{"formula": "In-site vacancy near the interface of Al2O3 atop In-terminated InP(001)", "case": "0.2 Å into the InP from interface 1, the upper cation-terminated (001) face of InP against Al2O3, at a site bonded to 3 O + 2 P", "xc": "HISS", "remark": "one site in one model; a metastable level in HSE06; not converged with the cell's size; a charge may be bound only by the small cell; the same calculation in HSE06 missed its lab check", "transition level above valence band of InP (-2/-3) [eV]": 1.26}